First-principles data

## wurtzite AlN (No. 186), Sb_N, charge q = +2, electron spin 1, symmetry ≈ Cs
HSE06 results
combined contribution of all aluminum atoms to the net spin magnetisation: 0.35 electrons
combined contribution of all nitrogen atoms to the net spin magnetisation: 0.77 electrons
combined contribution of all antimony atoms to the net spin magnetisation: 0.88 electrons